First-principles data

Y₂PtGe (space group Amm2, #38) was studied in r2SCAN, where its net magnetic moment μ equals 0.00 μ_B/atom. Within r2SCAN, Ra₃Ga (space group P6₃/m, #176) is found to have a net magnetic moment μ of 0.00 μ_B/atom. Within r2SCAN+U, natisite-type Li₂VSiO₅ is found to have a frequency of the lowest-lying optical mode of 104 cm^-1. YTa₇O₁₉ (space group P6̄c2, #188) was studied in HSE06, where its calculated smallest direct band-gap energy Eg,dir equals 4.87 eV, its calculated band gap including spin-orbit coupling equals 4.66 eV, its mass per unit volume equals 8.32 g/cm³ and its energy above the convex hull of competing phases equals -4 meV atom⁻¹.